Computed values

formula  symmetry  case  functional  remark  log₁₀ D (D in m²/s) at 100 °C  log₁₀ D (D in m²/s) at 400 °C  log₁₀ D (D in m²/s) at 800 °C  activation energy for diffusion from the Arrhenius slope at 400 °C [eV]  log₁₀ of the diffusivity prefactor in m²/s at 400 °C
TiAlN2  I41/amd  diffusion of interstitial H, slowest axis [001], without tunneling correction  r²SCAN+rVV10 + harmonic transition-state theory on rescaled r²SCAN geometries and vibrations  not checked against measurements; most of the impurity would be trapped at vacancies, so a measured diffusivity would be lower  -11.6  -9.1  -8.1  0.40  -6.2
zirconium carbide (ZrC)  Fm-3m  diffusion of interstitial H, tunneling neglected  RPBE + harmonic transition-state theory on rescaled r²SCAN geometries and vibrations  not checked against measurements; most of the impurity would be trapped at vacancies, so a measured diffusivity would be lower  -14.1  -10.9  -9.4  0.54  -6.9